Simulation summary

Crystal  Space group  Functional  E_f [eV/atom]
Ca2PI  R-3m  r2SCAN+rVV10  -1.65